Mn2Co3Al (Cmmm), +2.25% biaxial strain in the (100) plane | PBEsol+DMFT | largest lasting moment of a d shell in the paramagnet: 3.309 μB | largest instantaneous moment of a d shell: 3.519 μB
ScPtCu₂ (P4/mmm, tetragonal), at 10 GPa | DFT (r2SCAN) | lowest optical phonon at the zone centre (negative if imaginary): 143.4 cm⁻¹
MgCdSnS₃ (P3m1, trigonal), +1% biaxial strain in the (11-20) plane | hybrid DFT (HSE06) | theoretical band gap: 1.2 eV
SrYCuS₃ (Cmcm, orthorhombic) | DFT (r2SCAN) | lowest optical phonon at the zone centre (negative if imaginary): 61.48 cm⁻¹ | mean electronic relative permittivity: 5.979 | long-wavelength refractive index (mean over directions): 2.445
Li₂GeS₃ (Cc, monoclinic) | DFT (r2SCAN) | electron effective mass: 1.25 electron masses
WCu₃Al₄ (Cmmm, orthorhombic) | hybrid DFT (HSE06) | theoretical band gap: 0.0 eV
α-V₂O₅ (Pmmn, orthorhombic), +1.5% biaxial strain in the (100) plane | DFT (PBEsol) | lowest optical phonon at the zone centre (negative if imaginary): 66.13 cm⁻¹ | mean electronic relative permittivity: 5.338 | long-wavelength refractive index (mean over directions): 2.311; vs experimental value: unstrained V2O5 (Pmmn): electronic permittivity 4, refractive index 2.42
RaSrSTe (R3m, rhombohedral), +2% uniaxial strain along [0001] | MS-B86bl | volume: 38 Å³ per atom
CdZnGeSe₄ (I-4, tetragonal) | DD-RSH-CAM | theoretical band gap: 2.1 eV
NbRh₂Cu (Fm-3m, cubic) | DFT (r2SCAN) | volume: 14 Å³ per atom
KNaCu₂Se₂ (P-3m1, trigonal) | PET-OMAD-S+D3(BJ) (machine-learned potential) | bulk modulus: 47 GPa
In₃Al₂N₅ (I-4m2, tetragonal) | PET-OMAD-S (machine-learned potential) (remark: without LO-TO splitting) | highest zone-center phonon: 689 cm⁻¹